r²SCAN gives rhombohedral ordered In<sub>0.5</sub>Ga<sub>0.5</sub>As<sub>0.5</sub>Sb<sub>0.5</sub> (R3m) a density of states within about 0.2 eV of the Fermi level of 0.070 states/eV per atom.
GGA-PBE gives a 2D sheet of TiSnS<sub>4</sub> (uniaxially strained by -1.5% along a shortest lattice vector) a density of states within about 0.2 eV of the Fermi level of 0.134 states/eV per atom, an energy relative to the unstrained cell of 1.911 meV/atom and a uniaxial stress, positive in tension of -0.959 N/m.
LAK gives rhombohedral CoAl (R-3m) a density of states within about 0.2 eV of the Fermi level of 0.495 states/eV per atom, a mean Fermi velocity of 4.718 10⁵ m/s, a spin polarisation near the Fermi level of -42.74 % and a largest spin moment on one atom of 1.562 μB.
GGA-PBEsol gives trigonal Pd<sub>3</sub>In<sub>5</sub>Al (P3m1) a density of states within about 0.2 eV of the Fermi level of 0.362 states/eV per atom.
r²SCAN+rVV10 predicts that AgCuNiSn (F-43m) has a density of states within about 0.2 eV of the Fermi level of 0.390 states/eV per atom and a mean Fermi velocity of 8.590 10⁵ m/s.
r²SCAN predicts that hcp Sc (P6<sub>3</sub>/mmc) has a density of states within about 0.2 eV of the Fermi level of 1.940 states/eV per atom and a mean Fermi velocity of 2.359 10⁵ m/s.
GGA-PBE predicts that Al3Ge (P63/mmc) has a density of states within about 0.2 eV of the Fermi level of 0.464 states/eV per atom.
GGA-PBE gives hexagonal Cs<sub>3</sub>Bi (P6<sub>3</sub>/mmc) (remark: doubtful) a density of states within about 0.2 eV of the Fermi level of 0.320 states/eV per atom.